DFT results

crystal, symmetry, system, method, remark, result
monoclinic Ni2CuAl3, "P2/m, #10", -, optB86b-vdW, -, density of states within about 0.4 eV of the Fermi level 0.302 states/eV per atom
tetragonal OI2, "I4_1/amd, #141", -, TASK, -, density of states within about 0.4 eV of the Fermi level 0.472 states/eV per atom
Hf2Al, Amm2, -, DFT (r2SCAN), -, density of states within about 0.4 eV of the Fermi level 0.581 states/eV per atom; highest zone-centre vibration of the computed cell 337.6 cm⁻¹
tetragonal Ta2Mn, "I4/mcm, #140", -, MS0, -, density of states within about 0.4 eV of the Fermi level 0.957 states/eV per atom; spin polarisation near the Fermi level -6.15 %; largest spin moment on one atom 1.482 μB
monoclinic MgRuO4, "P2/c, #13", -, optB86b-vdW, -, density of states within about 0.4 eV of the Fermi level 0.636 states/eV per atom
tetragonal ScSbSe, "P4/nmm, #129", -, hybrid DFT (HSE06), -, density of states within about 0.4 eV of the Fermi level 0.354 states/eV per atom
cubic ZnGa3N4, "P-43m, #215", -, MS2, -, density of states within about 0.4 eV of the Fermi level 0.451 states/eV per atom
tetragonal MoV2, "I4_1/amd, #141", -, DFT (r2SCAN), -, density of states within about 0.4 eV of the Fermi level 0.729 states/eV per atom; highest zone-centre vibration of the computed cell 443.9 cm⁻¹
orthorhombic HfNi2Ga, "Immm, #71", -, DFT (LDA), -, density of states within about 0.4 eV of the Fermi level 0.648 states/eV per atom
Zr2TeSe, Imma, -, hybrid DFT (HSE06), -, density of states within about 0.4 eV of the Fermi level 0.497 states/eV per atom; highest zone-centre vibration of the computed cell 222.5 cm⁻¹; energy of mixing from ZrSe and ZrTe in the P4/nmm structure 15.60 meV/atom
hexagonal Y3CuPd2In3, "P-6, #174", -, DFT (r2SCAN), -, density of states within about 0.4 eV of the Fermi level 0.571 states/eV per atom; highest zone-centre vibration of the computed cell 170.8 cm⁻¹; energy of mixing from YCuIn and YPdIn in the P-62m structure 6.946 meV/atom
YTiB4, Pmmm, -, MS-B86bl, -, density of states within about 0.4 eV of the Fermi level 0.233 states/eV per atom
tetragonal CaPdRuGe2, "I-4m2, #119", -, SCAN, -, density of states within about 0.4 eV of the Fermi level 0.359 states/eV per atom
Y6AlGaSe4, C2/m, "+1.5% biaxial strain in the (001) plane, other dimensions held", DFT (r2SCAN), -, "density of states within about 0.4 eV of the Fermi level 0.247 states/eV per atom; energy relative to the unstrained cell 5.520 meV/atom; mean in-plane stress, positive in tension 2.286 GPa"
tetragonal TiAg, "P4/mmm, #123", -, DFT (PBEsol), -, density of states within about 0.4 eV of the Fermi level 1.190 states/eV per atom; highest zone-centre vibration of the computed cell 261.4 cm⁻¹
V3Zn6Al2Ga, C2/m, -, hybrid DFT (HSE06), -, density of states within about 0.4 eV of the Fermi level 0.234 states/eV per atom
rhombohedral ZrMn3CoCu, "R3m, #160", -, DFT (r2SCAN), doubtful: it relaxed to a cell whose proportions differ from the given one's by over 8%, density of states within about 0.4 eV of the Fermi level 0.704 states/eV per atom; spin polarisation near the Fermi level -40.65 %; highest zone-centre vibration of the computed cell 372.6 cm⁻¹; largest spin moment on one atom 3.350 μB; energy of mixing from ZrCo4Cu and ZrMn4Cu in the F-43m structure -211.7 meV/atom
rock salt indium monoarsenide, "Fm-3m, #225", -, DFT (PBEsol), -, density of states within about 0.4 eV of the Fermi level 0.494 states/eV per atom
monoclinic SnGe5SiC, "Pm, #6", -, DFT (PBEsol), -, density of states within about 0.4 eV of the Fermi level 0.114 states/eV per atom
monoclinic TaNb3AsP3, "Cm, #8", -, hybrid DFT (HSE06), -, density of states within about 0.4 eV of the Fermi level 0.144 states/eV per atom; energy of mixing from Nb4AsP3 and Ta4AsP3 in the Cm structure -0.145 meV/atom
InGa5PBi5, Pmm2, -, r2SCAN+D4, -, density of states within about 0.4 eV of the Fermi level 0.104 states/eV per atom
tetragonal TaNb2Mo2Rh, "I4mm, #107", under an applied pressure of 16 GPa, optB88-vdW, -, density of states within about 0.4 eV of the Fermi level 0.665 states/eV per atom
tetragonal Sc6Zn2AlIn3, "I4mm, #107", -, DFT (r2SCAN), -, density of states within about 0.4 eV of the Fermi level 0.592 states/eV per atom; highest zone-centre vibration of the computed cell 282.5 cm⁻¹; energy of mixing from Sc3ZnAl2 and Sc3ZnIn2 in the P4/mmm structure 7.512 meV/atom
monoclinic Hf2ZrTaTi8, "C2/m, #12", -, HSE12s, -, density of states within about 0.4 eV of the Fermi level 0.821 states/eV per atom; energy of mixing from HfZrTi4 and HfTaTi4 in the Immm structure 5.381 meV/atom